DFT results

Compound	Symmetry	Case	Method	Remark	E<sub>form</sub> [eV]
trigonal Cd3SSeTe	P3m1	Vac_Cd (q = 0) defect (next to 3 S and 1 Se), 24-atom supercell, elemental reference states	r2SCAN	-	3.55
PdAu	No. 166	O<sub>i</sub><sup>×</sup> center, supercell of 32 atoms, under palladium-rich conditions	PBE+rVV10L	doubtful: it includes the strain energy of another functional's geometry	0.85
TiAgAl<sub>2</sub>	No. 123	Va<sub>Al</sub><sup>×</sup> center, 32-atom supercell, referenced to the pure elements	r2SCAN	-	1.75
Bi<sub>2</sub>FeAlO<sub>6</sub>	No. 146	Va<sub>Fe</sub><sup>×</sup> center, 40-atom supercell, referenced to the pure elements	PBEsol	not the ground state	3.35
Ge3Si	P3m1	neutral Ge vacancy (site 5 of 6), 32-atom cell, Si-rich	PBE	-	2.15
WMoTe<sub>4</sub>	No. 11	Va<sub>Te</sub><sup>×</sup> center (site 4 of 4), 24-atom supercell, referenced to the pure elements	rev-vdW-DF2	doubtful: it includes the strain energy of another functional's geometry	1.85
Al4PAs3	Pmm2	neutral As-on-Al antisite (next to 2 As and 2 P), 32-atom cell, from the pure elements	LDA	doubtful: it includes the strain energy of another functional's geometry	2.42
SnSi<sub>2</sub>	No. 156	Va<sub>Si</sub><sup>×</sup> center (next to 1 Si and 3 Sn), supercell of 24 atoms, under tin-rich conditions	PET-MAD-S 1.6 (machine-learned potential)	-	2.11
GaAl<sub>3</sub>B<sub>2</sub>N<sub>6</sub>	No. 8	Va<sub>Al</sub><sup>×</sup> center (site 2 of 3), 36-atom supercell, referenced to the pure elements	PET-OMat-S (machine-learned potential)	-	7.80
YLuB<sub>4</sub>C<sub>4</sub>	No. 83	Va<sub>C</sub><sup>×</sup> center, 40-atom supercell, referenced to the pure elements	SevenNet-l3i5 (machine-learned potential)	doubtful	1.95
TaWSi<sub>2</sub>C<sub>4</sub>	No. 156	Va<sub>Ta</sub><sup>×</sup> center, 32-atom supercell, referenced to the pure elements	PET-OMat-S (machine-learned potential)	-	3.17
zinc-blende GaSb	F-43m	neutral Ga-on-Sb antisite, 32-atom cell, Sb-rich	PBE	doubtful	1.45
CuAu-ordered GaAlN<sub>2</sub>	No. 115	Va<sub>Ga</sub><sup>×</sup> center, 32-atom supercell, referenced to the pure elements	PBEsol+D3	doubtful: it includes the strain energy of another functional's geometry	7.90
SnPbSSe	R3m	neutral Sn vacancy, 28-atom cell, from the pure elements	rSCAN	doubtful: it includes the strain energy of another functional's geometry	0.90
aluminium monoxycarbide	No. 187	Va<sub>O</sub><sup>×</sup> center, 32-atom supercell, referenced to the pure elements	LDA	doubtful: it includes the strain energy of another functional's geometry	5.99
NiPtCd<sub>2</sub>Al<sub>8</sub>	No. 10	Va<sub>Al</sub><sup>×</sup> center (next to 3 Cd and 1 Pt), 24-atom supercell, referenced to the pure elements	LDA	doubtful: it includes the strain energy of another functional's geometry	0.86